Crystal & Symmetry & System & Method & Remark & Result & expt. \\
\hline
cubic CdO2 & Pa-3 & -3.6% biaxial strain in the (110) plane, other dimensions held & PBEsol & - & static dielectric constant κ 9.6 & - \\
Mo2N & R-3m & - & r²SCAN & without LO-TO splitting & highest optical phonon frequency at Γ 625 cm^-1 & - \\
W2MnRu & Fm-3m, #225 & - & LDA & - & atomic volume 13.7 Å3/atom & - \\
CsNCO & R3m, #160 & - & PBEsol & - & CBM effective mass 0.61 m₀ & - \\
CsHSe & P2_1/m, #11 & - & SG4 & - & CBM effective mass 0.35 m₀ & - \\
HfPdGe & F-43m, #216 & - & SevenNet-0+D3(BJ) (machine-learned potential) & - & compression modulus 142 GPa & - \\
SrCuO6I & P312 & +1.5% uniaxial strain along [1-100], other dimensions held & HSE06 & - & highest spin magnetic moment among all atomic sites 1.089 μB & - \\
TiNbCu2 & P4/mmm, #123 & - & AM05 & - & enthalpy of formation 0.02 eV per atom & - \\
YBi3O4Se2 & Amm2 & - & PBEsol & - & average high-frequency dielectric constant 10.55; orientationally averaged refractive index in the long-wavelength limit 3.248 & - \\
Hf4N3 & I4/mmm, #139 & - & PBEsol & - & room-temperature resistivity 33.3 μΩ cm & - \\
VClBr3 & Pmn2_1, #31 & under an applied pressure of 1 GPa & rVV10 & - & lowest optical-branch frequency at the BZ center (negative for an imaginary mode) 28.65 cm^-1 & - \\
KBrCl2 & R-3m, #166 & in the unit cell of RbBrCl2 & r²SCAN & without LO-TO splitting & highest optical phonon frequency at Γ 268 cm^-1 & - \\
PbCd2S3 & Imm2, #44 & - & HSE06 & - & calculated lowest direct bandgap 2.661 eV & - \\
LiO & P4_2/mnm, #136 & under an applied pressure of 5 GPa & HSE06+BSE & - & ground-state direct-exciton binding energy 3.842 eV; first bright exciton energy EX 5.034 eV & - \\
SrCuAlSi2 & I-4m2, #119 & - & MACE-MPA-0 (machine-learned potential) & - & GH 43.34 GPa; Young's modulus (Voigt–Reuss–Hill average) 108.7 GPa; C11 134.4 GPa; C12 27.65 GPa; C13 53.33 GPa; C33 125.8 GPa & - \\
L12 TiAl3 & - & (001)-plane biaxial strain: +1%, cell clamped out of plane & r²SCAN & - & DOS within ~0.2 eV of EF 0.562 states/eV per atom; average electron speed at the Fermi level 5.345 10⁵ m/s; strain energy 2.697 meV/atom; average in-plane stress (σxx + σyy)/2 (tensile > 0) 2.676 GPa & - \\
Hg3SSe2 & Cmc21 & - & PBEsol & - & GH 14.35 GPa; Young's modulus (Voigt–Reuss–Hill average) 39.54 GPa; polycrystalline Poisson's ratio ν (Hill average) 0.378; longitudinal sound velocity vl (polycrystalline) 3.033 km s⁻¹; shear sound speed (polycrystalline) 1.345 km s⁻¹; Debye temperature (elastic) 149.5 K & - \\
ordered Ba0.5Sr0.5SO4 & R-3, #148 & in the unit cell of BaSrSe2O8 & r²SCAN & - & lowest optical-branch frequency at the BZ center (negative for an imaginary mode) 50.36 cm^-1; average high-frequency dielectric constant 2.487; orientationally averaged refractive index in the long-wavelength limit 1.577; birefringence n∥ − n⊥ relative to the optic axis -0.025 & - \\
V4SiSe8 & F-43m, #216 & - & r²SCAN & - & enthalpy of formation -0.82 eV per atom & - \\
AsS2 & C2/m, #12 & in the unit cell of SbS2 & HSE06+D3(BJ) & without LO-TO splitting & highest optical phonon frequency at Γ 510 cm^-1 & - \\
ordered Sr0.25Ca0.75S & P4/mmm, #123 & under uniaxial strain of -1.5% in the [110] direction & r²SCAN & - & calculated lowest direct bandgap 2.790 eV & - \\
Nb2Os & P-3m1, #164 & - & r²SCAN & - & lowest optical-branch frequency at the BZ center (negative for an imaginary mode) 140.6 cm^-1 & - \\
Zn2SiO4-III & - & - & r²SCAN & - & static dielectric constant κ 6.4 & Zn2SiO4 (willemite): static permittivity 6.6 (ceramic, millimeter-wave frequency) \\
Na3ClF2 & P-3m1 & - & r²SCAN & - & calculated band gap Eg 4.62 eV & - \\